MoO2Cl2* + Al* → MoO2Cl* + AlCl* on Mo(111) by harmonic transition-state theory on r²SCAN+rVV10//rev-vdW-DF2 (remark: the same calculation in rev-vdW-DF2 missed its lab check on barriers) → log10(k_f/s⁻¹) at 200 °C, per site at unit coverages 5.7, log10(k_f/s⁻¹) at 300 °C, per site at unit coverages 6.9, log10(k_f/s⁻¹) at 400 °C, per site at unit coverages 7.8, log10 of the reverse rate constant in s⁻¹ at 300 °C, per site at unit coverages 4.2
reaction CoCl* + H* → Co* + HCl* on Co/Si-terminated CoSi2(110) by harmonic transition-state theory on r²SCAN+rVV10//rev-vdW-DF2 (remark: the same calculation in rev-vdW-DF2 missed its lab check on barriers) → log10(k_f/s⁻¹) at 200 °C, per site at unit coverages 3.7, log10(k_f/s⁻¹) at 300 °C, per site at unit coverages 5.3, log10(k_f/s⁻¹) at 400 °C, per site at unit coverages 6.5, log10 of the reverse rate constant in s⁻¹ at 300 °C, per site at unit coverages 11.3